DFT results

Task: estimate the r2SCAN+rVV10 result for a hexagonal SrIn$_{2}$P$_{2}$(0001)/hexagonal CdS(10-10) junction.
Answer: work of separation 1.30 J/m², shortest distance across 2.54 Å and interface dipole -0.489 eV

Task: estimate the r2SCAN+rVV10 result for a face-centered cubic Ag(100)/cubic CoAl$_{2}$O$_{4}$(100) junction (remark: this method failed a lab check: work of separation).
Answer: work of separation 1.07 J/m²

Q: What does r2SCAN+rVV10 give for a cubic Cu$_{3}$VS$_{4}$(110)/antifluorite K$_{2}$S(110) junction?
A: The work of separation is 1.36 J/m², the shortest distance across is 2.17 Å and the interface dipole is 1.11 eV.

Task: estimate the r2SCAN+rVV10 with HSE06 band edges result for rhombohedral Al$_{4}$C$_{3}$(0001) on a rhombohedral GeSb$_{2}$Te$_{4}$(0001) substrate.
Answer: valence offset (film less substrate) -0.0812 eV and conduction offset (film less substrate) 1.83 eV

Q: What does r2SCAN+rVV10 give for Fm-3m LaTe(100) on F-43m BP(110), fit 2 (remark: this method failed a lab check: work of separation)?
A: The work of separation is 1.36 J/m².

Q: What does r2SCAN+rVV10 give for Mo0.75W0.25Te2 on In2Se3-oct (remark: unreliable, as it has next to no gap)?
A: The binding energy is 15.7 meV/Å², the spacing is 3.62 Å and the interface dipole is -0.307 eV.

Task: estimate the r2SCAN+rVV10 result for Fm-3m Pt(111) on P63/mmc AlTi4N3(0001).
Answer: work of separation 6.49 J/m², shortest distance across 2.40 Å and contact potential 0.871 eV

Q: What does r2SCAN+rVV10 with HSE06 band edges give for P4/nmm LaOF(101) on Cmcm BaZnOS(011), fit 2?
A: The valence offset (film less substrate) is -2.44 eV and the conduction offset (film less substrate) is 0.578 eV.

Q: What does r2SCAN+rVV10 give for a fcc Au(111)/orthorhombic LaYO$_{3}$(110) junction, lattice match 3 (remark: this method failed a lab check: work of separation)?
A: The work of separation is 0.911 J/m².

Task: estimate the r2SCAN+rVV10 result for a wurtzite-stannite Cu$_{2}$ZnSiS$_{4}$(010)/cubic HfO$_{2}$(111) junction.
Answer: work of separation 0.704 J/m², shortest distance across 2.08 Å and interface dipole 0.213 eV

Q: What does r2SCAN+rVV10 give for a rhombohedral KNdS$_{2}$(10-14)/cubic SrO(100) junction?
A: The work of separation is 0.567 J/m², the shortest distance across is 2.33 Å and the interface dipole is 1.38 eV.

Task: estimate the HSE06 + SOC result for the In$_{x}$Ga$_{1-x}$Sb (x = 0.5)/Al$_{x}$Ga$_{1-x}$Sb (x = 0.9375) heterojunction grown on In$_{0.25}$Al$_{0.75}$Sb(001).
Answer: electron barrier from the first layer into the second 0.622 eV, hole barrier from the first layer into the second 0.427 eV, calculated first layer's gap 0.271 eV and calculated second layer's gap 1.32 eV

Q: What does r2SCAN+rVV10 give for a PbFCl-type LaSF(001)/chalcopyrite MgGeAs$_{2}$(100) junction?
A: The work of separation is 0.867 J/m², the shortest distance across is 2.43 Å and the interface dipole is 0.170 eV.

Task: estimate the r2SCAN+rVV10 result for Rh(111) on top of NaTaO$_{3}$(120) (orthorhombic perovskite type).
Answer: spacing 1.48 Å

Q: What does r²SCAN give for PtGe on BAs(001)?
A: The interface energy is 0.491 J/m².

Q: What does r2SCAN+rVV10 give for a fcc Pd(110)/orthorhombic BaH$_{2}$(100) junction (remark: this method failed a lab check: work of separation)?
A: The work of separation is 2.51 J/m².